- LiRhIn2 (Fm-3m): r²SCAN formation energy from the elements -0.50 eV atom⁻¹
- Cd3PI2 (P-3m1, No. 164): r²SCAN+rVV10 magnetic moment per atom 0.00 μB per atom